Q: What does PBE+D3(BJ) give for trigonal ReSnSSe3 [P3m1] (-3% (0001) biaxial strain) (remark: doubtful)?
A: The relative change in the (0001) interplanar spacing is 3.682 %.

Measurements on SrTiO3 (perovskite, Pm-3m) at ambient pressure find a band gap of 3.1 eV (indirect).
Q: What does HSEsol give for tetragonal SrTiO3 (strontium titanium trioxide) [P4mm] (P = 3 GPa)?
A: The theoretical band gap E_g is 3.26 eV.

Task: estimate the PBEsol result for trigonal NbTaCN [P3m1] (uniaxially strained by -1.5% along [0001]).
Answer: electronic DOS in a window of about ±0.2 eV centered on the Fermi energy 0.632 states/eV per atom, average band velocity magnitude at E_F 3.722 10⁵ m/s, E_strained − E_unstrained 2.241 meV/atom and axial stress under uniaxial loading (tensile positive) -2.696 GPa

Q: What does PBEsol give for trigonal Mn2CdTe3 [P3m1] (uniaxially strained by -1% along [0001])?
A: The electronic DOS in a window of about ±0.4 eV centered on the Fermi energy is 0.315 states/eV per atom and the maximum local spin moment is 4.160 μ_B.